Computed values

ωB97M-V/C-PCM//B3LYP-D4 gives the Si-N bond-breaking reaction in wet etching of silicon nitride by aqueous HF plus H3O⁺ (cluster model SiF3-NHSiF3) (3 further explicit waters, etchant at 1 mol/L, its parts already together, associative path) (remark: this method missed its lab check; in ωB97M-V/SMD it lies below a neighboring minimum, so is no barrier from that side) a Gibbs energy of the first transition state relative to the separated reactants (Si-F forms and H transfer, 25 °C) of 51.6 kJ/mol.

LC-ωPBE-D3(BJ)/SMD//B3LYP-D4 predicts that the aqueous cleavage of the Ge-Ge bond of GeH2(GeH3)-GeH3 (a cluster model of germanium) by F⁻ (4 further explicit waters, etchant at 1 mol/L, direct path with no adduct) (remark: this method missed its lab check; no saddle was found, so a constrained structure stands in for it) has a Gibbs energy of the first transition state relative to the separated reactants (Ge-F forms and Ge-Ge breaks, 25 °C) of 157.6 kJ/mol and a Gibbs energy of the second transition state relative to the separated reactants (Ge-O forms, 25 °C) of 155.3 kJ/mol.

PBE0-D3(BJ)/SMD//B3LYP-D4 gives hydrolysis of SiF3–NHCH3 (a cluster mimicking SiCN) at the Si–N bond promoted by H3PO4(aq) (3 further explicit waters, etchant at 1 mol/L, associative path) (remark: this method missed its lab check; no saddle was found, so a constrained structure stands in for it; in ωB97M-V/SMD it lies below a neighboring minimum, so is no barrier from that side) a Gibbs energy of the first transition state relative to the separated reactants (Si-O forms, 25 °C) of 24.0 kJ/mol.

ωB97M-V/C-PCM//B3LYP-D4 gives the reaction of the NH2O⁻ anion with GeH(SiH3)2–SiH3 (model compound for SiGe) that cleaves the Ge–Si linkage in water (3 further explicit waters, etchant at 1 mol/L, direct path with no adduct) (remark: this method missed its lab check; no saddle was found, so a constrained structure stands in for it; in ωB97M-V/SMD it lies below a neighboring minimum, so is no barrier from that side) a Gibbs energy of the first transition state relative to the separated reactants (Ge-O forms and Ge-Si breaks, 25 °C) of 106.8 kJ/mol.

LC-ωPBE-D3(BJ)/SMD//B3LYP-D4 predicts that H3PO4-promoted aqueous Ge-Ge hydrolysis in germanium modeled as the Ge(OH)3-GeH3 cluster (3 further explicit waters, etchant at 1 mol/L, associative path) (remark: this method missed its lab check; in ωB97M-V/SMD it lies below a neighboring minimum, so is no barrier from that side) has a Gibbs energy of the first transition state relative to the separated reactants (Ge-O forms and H transfer, 25 °C) of 42.8 kJ/mol, a Gibbs energy of the fourth transition state relative to the separated reactants (Ge-Ge breaks and H transfer, 25 °C) of 172.1 kJ/mol and a Gibbs energy of the fifth transition state relative to the separated reactants (2 H transfers, 25 °C) of 160.5 kJ/mol.

PBE0-D3(BJ)/SMD//B3LYP-D4 predicts that the aqueous-phase silicon–carbon bond oxidation of Si(OSiH3)(OH)2-CH3 (a model cluster for a low-dielectric-constant organosilicate) with H2O2 as the oxidant (3 further explicit waters, etchant at 1 mol/L, multistep oxidation) (remark: this method missed its lab check; in ωB97M-V/SMD it lies below a neighboring minimum, so is no barrier from that side) has a Gibbs energy of the first transition state relative to the separated reactants (Si-O forms and 2 H transfers, 25 °C) of 92.2 kJ/mol.

r²SCAN-D4/SMD//B3LYP-D4 predicts that Si-H oxidation in Si(SiH3)F2-H by H2O2 with HF in water (Si cluster model) (3 further explicit waters, etchant at 1 mol/L, its parts already together, multistep oxidation) (remark: this method missed its lab check; in ωB97M-V/SMD it lies below a neighboring minimum, so is no barrier from that side) has a Gibbs energy of the first transition state relative to the separated reactants (Si-O forms and H transfer, 25 °C) of 23.1 kJ/mol.

PBE0-D3(BJ)/SMD//B3LYP-D4 gives Si-Br bond cleavage in Si(SiH3)3-Br (cluster model of halogen-etched Si) by aqueous HF2⁻ (3 further explicit waters, etchant at 1 mol/L, associative path) (remark: this method missed its lab check; no saddle was found, so a constrained structure stands in for it) a Gibbs energy of the first transition state relative to the separated reactants (Si-F forms, 25 °C) of 27.4 kJ/mol and a Gibbs energy of the second transition state relative to the separated reactants (Si-Br breaks, 25 °C) of -11.1 kJ/mol.

PBE0-D3(BJ)/SMD//B3LYP-D4 gives the aqueous cleavage of the Ge-O bond of Ge(OH)F2-OSiH3 (a cluster model of SiGe's oxide) by HF (3 further explicit waters, etchant at 1 mol/L, associative path) (remark: this method missed its lab check) a Gibbs energy of the first transition state relative to the separated reactants (Ge-F forms and 2 H transfers, 25 °C) of 24.0 kJ/mol, a Gibbs energy of the first intermediate relative to the separated reactants (adduct, 25 °C) of -9.0 kJ/mol, a Gibbs energy of the second transition state relative to the separated reactants (Ge-O forms and H transfer, 25 °C) of 8.3 kJ/mol, a Gibbs energy of the second intermediate relative to the separated reactants (adduct, 25 °C) of -19.4 kJ/mol, a Gibbs energy of the third transition state relative to the separated reactants (2 H transfers, 25 °C) of 0.5 kJ/mol and a Gibbs energy of the third intermediate relative to the separated reactants (adduct, 25 °C) of -1.5 kJ/mol.

LC-ωPBE-D3(BJ)/SMD//B3LYP-D4 predicts that the aqueous cleavage of the Ge-Ge bond of Ge(OH)2-Ge on an edge of a ten-atom cage cut from germanium and capped with H, as on a (100) face (a cluster model of germanium) by water (3 further explicit waters, in pure water, direct path with no adduct) (remark: this method missed its lab check; no saddle was found, so a constrained structure stands in for it) has a Gibbs energy of the first transition state relative to the separated reactants (Ge-O forms and Ge-Ge breaks, 25 °C) of 153.7 kJ/mol.

r²SCAN-D4/SMD//B3LYP-D4 gives H3O⁺-assisted cleavage of the Sc–N bond by HF in water for the Sc(OH)2(H2O)-NHSc(OH)2(H2O) cluster model of ScN (3 further explicit waters, etchant at 1 mol/L, its parts already together, a path on which the metal first binds the new group) (remark: this method missed its lab check; includes the metal's uptake of water; the metal may hold too few waters; forms with a further bridge, which can be much lower, were left out) a Gibbs energy of the first transition state relative to the separated reactants (Sc-F forms, 25 °C) of -131.5 kJ/mol, a Gibbs energy of the second transition state relative to the separated reactants (Sc-N breaks and H transfer, 25 °C) of -149.3 kJ/mol and a Gibbs energy of the product complex relative to the separated reactants (25 °C) of -256.9 kJ/mol.

r²SCAN-D4/SMD//B3LYP-D4 gives the aqueous cleavage of the Hf-O bond of Hf(OH)3-OHf(OH)3 (a cluster model of HfO2) by H3PO4 (no further explicit waters, etchant at 1 mol/L, a path on which the metal first binds the new group) (remark: this method missed its lab check; in ωB97M-V/SMD it lies below a neighboring minimum, so is no barrier from that side; includes the metal's uptake of water; the metal may hold too few waters; forms with a further bridge, which can be much lower, were left out) a Gibbs energy of the first transition state relative to the separated reactants (Hf-O forms, 25 °C) of -30.7 kJ/mol, a Gibbs energy of the second transition state relative to the separated reactants (H transfer, 25 °C) of -42.4 kJ/mol and a Gibbs energy of the third transition state relative to the separated reactants (H transfer, 25 °C) of -64.7 kJ/mol.

LC-ωPBE-D3(BJ)/SMD//B3LYP-D4 predicts that the reaction of HCl with Sc(OH)2(H2O)–NHSc(OH)2(H2O) (model compound for ScN) that cleaves the Sc–N linkage in aqueous solution (3 further explicit waters, etchant at 1 mol/L, its parts already together, a path on which the metal first binds the new group) (remark: this method missed its lab check; includes the metal's uptake of water; the metal may hold too few waters; forms with a further bridge, which can be much lower, were left out) has a Gibbs energy of the first transition state relative to the separated reactants (Sc-Cl forms, 25 °C) of -82.4 kJ/mol and a Gibbs energy of the product complex relative to the separated reactants (25 °C) of -178.9 kJ/mol.

LC-ωPBE-D3(BJ)/SMD//B3LYP-D4 predicts that the wet-etch scission of the Si-Si bond of the phosphorus-doped silicon model cluster SiF3-SiH2PH2 by HF2⁻ (3 further explicit waters, etchant at 1 mol/L, associative path) (remark: this method missed its lab check; no saddle was found, so a constrained structure stands in for it) has a Gibbs energy of the first transition state relative to the separated reactants (Si-F forms, 25 °C) of 31.5 kJ/mol.

PBE0-D3(BJ)/SMD//B3LYP-D4 gives the aqueous cleavage of the Ge-O bond of Ge(OH)3-OSiH3 (a cluster model of SiGe's oxide) by water (4 further explicit waters, in pure water, associative path) (remark: this method missed its lab check; in ωB97M-V/SMD it lies below a neighboring minimum, so is no barrier from that side) a Gibbs energy of the first transition state relative to the separated reactants (Ge-O forms, 25 °C) of 34.0 kJ/mol, a Gibbs energy of the second transition state relative to the separated reactants (2 H transfers, 25 °C) of 47.6 kJ/mol, a Gibbs energy of the third transition state relative to the separated reactants (H transfer, 25 °C) of 48.4 kJ/mol and a Gibbs energy of the fourth transition state relative to the separated reactants (Ge-O breaks, 25 °C) of 40.8 kJ/mol.

r²SCAN-D4/SMD//B3LYP-D4 gives SiF3–NHSi(CH3)3 + H3O⁺(aq) (Si–N acid hydrolysis, SiCN cluster model) (3 further explicit waters, etchant at 1 mol/L, associative path) (remark: this method missed its lab check; in ωB97M-V/SMD it lies below a neighboring minimum, so is no barrier from that side; probably too high, as the hydronium must stay beside the bond) a Gibbs energy of the first transition state relative to the separated reactants (Si-O forms, 25 °C) of 46.6 kJ/mol and a Gibbs energy of the second transition state relative to the separated reactants (H transfer, 25 °C) of 41.0 kJ/mol.

ωB97M-V/SMD//B3LYP-D4 gives the aqueous oxidation of the In-P bond of In(OH)2(H2O)-PH2 (a cluster model of InP) by H2O2 with H3O⁺ (3 further explicit waters, etchant at 1 mol/L, its parts already together, multistep oxidation) (remark: this method missed its lab check; probably too high, as this functional overestimates saddles with a long O-O bond; includes the metal's uptake of water; the metal may hold too few waters) a Gibbs energy of the first transition state relative to the separated reactants (P-O forms, O-O breaks and 2 H transfers, 25 °C) of 47.9 kJ/mol.

ωB97M-V/C-PCM//B3LYP-D4 predicts that the aqueous cleavage of the Si-F bond of Si(SiH3)3-F (a cluster model of silicon after a halogen's etch) by water (6 further explicit waters, in pure water, associative path) (remark: this method missed its lab check; in ωB97M-V/SMD it lies below a neighboring minimum, so is no barrier from that side) has a Gibbs energy of the first transition state relative to the separated reactants (Si-O forms and H transfer, 25 °C) of 62.5 kJ/mol.

LC-ωPBE-D3(BJ)/SMD//B3LYP-D4 predicts that the aqueous cleavage of the Si-H bond of SiH(SiH3)(OH)-H (a cluster model of silicon) by HF (3 further explicit waters, etchant at 1 mol/L, associative path) (remark: this method missed its lab check; in ωB97M-V/SMD it lies below a neighboring minimum, so is no barrier from that side) has a Gibbs energy of the first transition state relative to the separated reactants (Si-F forms and 2 H transfers, 25 °C) of 54.1 kJ/mol.

ωB97M-V/C-PCM//B3LYP-D4 predicts that the reaction Ga(OH)2(H2O)-OGa(OH)2(H2O) + HO2⁻ (aq, Ga-O cleavage, anion O-O bond kept, Ga2O3 cluster model) (3 further explicit waters, etchant at 1 mol/L, a path on which the metal first binds the new group) (remark: this method missed its lab check; includes the metal's uptake of water; the metal may hold too few waters; forms with a further bridge, which can be much lower, were left out) has a Gibbs energy of the first transition state relative to the separated reactants (Ga-O forms and H transfer, 25 °C) of -37.6 kJ/mol, a Gibbs energy of the intermediate relative to the separated reactants (with the bond whole and a new group other than water on the metal, 25 °C) of -74.9 kJ/mol and a Gibbs energy of the second transition state relative to the separated reactants (Ga-O breaks, 25 °C) of -41.2 kJ/mol.

DLPNO-CCSD(T)/CBS//B3LYP-D4 plus ωB97M-V/SMD solvation gives the aqueous cleavage of the Si-Si bond of SiF3-SiH3 (a cluster model of silicon) by F⁻ with NH4⁺ (3 further explicit waters, etchant at 1 mol/L, its parts already together, associative path) (remark: this method missed its lab check; no saddle was found, so a constrained structure stands in for it) a Gibbs energy of the first transition state relative to the separated reactants (Si-F forms, 25 °C) of 32.8 kJ/mol.

LC-ωPBE-D3(BJ)/SMD//B3LYP-D4 predicts that Si–Si bond oxidation by H2O2 in water (Si(OH)3-Si(GeH3)3 cluster model of SiGe) (3 further explicit waters, etchant at 1 mol/L, multistep oxidation) (remark: this method missed its lab check; in ωB97M-V/SMD it lies below a neighboring minimum, so is no barrier from that side) has a Gibbs energy of the first transition state relative to the separated reactants (Si-O forms and H transfer, 25 °C) of 68.4 kJ/mol.

PBE0-D3(BJ)/SMD//B3LYP-D4 gives the aqueous cleavage of the In-O bond of InCl2(H2O)-OIn(OH)2(H2O) (a cluster model of In2O3) by HF with H3O⁺ (3 further explicit waters, etchant at 1 mol/L, its parts already together, a path on which the metal first binds the new group) (remark: this method missed its lab check; includes the metal's uptake of water; the metal may hold too few waters; forms with a further bridge, which can be much lower, were left out) a Gibbs energy of the first transition state relative to the separated reactants (In-F forms, 25 °C) of -74.6 kJ/mol, a Gibbs energy of the intermediate relative to the separated reactants (with the bond whole and a new group other than water on the metal, 25 °C) of -100.2 kJ/mol, a Gibbs energy of the second transition state relative to the separated reactants (In-O breaks, 25 °C) of -63.4 kJ/mol and a Gibbs energy of the product complex relative to the separated reactants (25 °C) of -75.8 kJ/mol.

r²SCAN-D4/SMD//B3LYP-D4 gives the GeF3-NHGe(OH)3 + HF/H3O⁺ reaction (aq, Ge–N cleavage, cluster model of oxidized Ge nitride surface) (3 further explicit waters, etchant at 1 mol/L, its parts already together, associative path) (remark: this method missed its lab check; in ωB97M-V/SMD it lies below a neighboring minimum, so is no barrier from that side) a Gibbs energy of the first transition state relative to the separated reactants (Ge-O forms, 25 °C) of 26.2 kJ/mol.

r²SCAN-D4/SMD//B3LYP-D4 predicts that the reaction of HF with Si(GeH3)(SiH3)(OH)–GeH3 (model compound for SiGe) that cleaves the Si–Ge linkage in aqueous solution (3 further explicit waters, etchant at 1 mol/L, associative path) (remark: this method missed its lab check; in ωB97M-V/SMD it lies below a neighboring minimum, so is no barrier from that side) has a Gibbs energy of the first transition state relative to the separated reactants (Si-F forms and 2 H transfers, 25 °C) of 49.5 kJ/mol.